Computed values

Within r2SCAN meta-GGA, Al2Ga2NP3 (space group R3m) is found to have a V/N of 17.7 Å³/atom.